Computed values

compound & space group & case & functional & remark & vacuum work function [eV] \\
\hline
(010)-oriented Sc$_6$SiSe$_5$ surface & C2/m & 17.2 Å slab & LDA & - & 3.14 \\
(110)-oriented TiSc$_2$As$_3$ surface & I4/mmm & 10.6 Å slab & HSE & doubtful & 3.86 \\
ZrTi5 & P-62m & (10-10) surface, 17.7 Å film & r²SCAN & - & 3.22 \\
Zr4NiCu & P4/mcc & (101) surface, 8.0 Å film & GGA-PBEsol & - & 3.64 \\
(10$\bar{1}$0)-oriented ordered Zr$_{0.5}$Ti$_{0.5}$Mn$_2$ surface & P$\bar{3}$m1 & 12.4 Å slab & r²SCAN & - & 3.60 \\
(010)-oriented Al$_5$Co$_6$Ge surface & Cmmm & 18.0 Å slab & GGA-PBEsol & - & 4.90 \\
(110)-oriented ZrYN$_2$ surface & P4/mmm & 4.7 Å slab & WC & doubtful & 1.31 \\
(100)-oriented Zn$_3$Zr$_2$ surface & Fdd2 & 9.3 Å slab & r²SCAN & - & 3.76 \\
Sc2AsTe & R-3m & (11-20) surface, 13.8 Å film & HSE & - & 3.40 \\
B2PSb & R3m & (11-20) surface, 5.2 Å film & GGA-PBEsol & doubtful & 5.35 \\
(0001)-oriented eta-Ni$_3$Ti surface & P6$_3$/mmc & 10.3 Å slab & LDA & doubtful & 5.20 \\
SrRuGe3 & I4mm & (100) surface, 6.6 Å film & r²SCAN & - & 3.89 \\
(110)-oriented Cu$_3$Ag$_7$ surface & P4/mmm & 6.0 Å slab & r²SCAN & - & 4.35 \\
Ni$_3$Nb & - & film with its surfaces parallel to the (001) planes, with a thickness of about 14 Å & r²SCAN & - & 4.24 \\
(110)-oriented ZnRu$_2$W surface & P4/mmm & 4.3 Å slab & HISS & - & 4.87 \\
YMnFeSi2 & I-4m2 & (100) surface, 3.8 Å film & r²SCAN+SOC & doubtful & 3.77 \\
TiRuIrAl & F-43m & (110) surface, 12.8 Å film & TASK & - & 4.22 \\
BaAuO2 & P63/mmc & (11-20) surface, 10.5 Å film & r²SCAN+D3(BJ) & - & 4.53 \\
(11$\bar{2}$0)-oriented CuAg$_3$Co$_2$ surface & P3m1 & 6.7 Å slab & HSE & - & 4.10 \\
Y3ScAg2 & P4/mmm & (110) surface, 10.1 Å film & HSEsol & - & 3.13 \\
(11$\bar{2}$0)-oriented AgAu$_2$Nb surface & R3m & 4.4 Å slab & HSE & - & 4.41 \\
Sc2IrPt & P4/mmm & (110) surface, 9.1 Å film & GGA-PBEsol & - & 4.03 \\
(110)-oriented B1 AmP surface & - & 6.0 Å slab & GGA-PBEsol & - & 3.34 \\
Sc5Sb4Se & Immm & (100) surface, 8.1 Å film & r²SCAN & - & 3.91 \\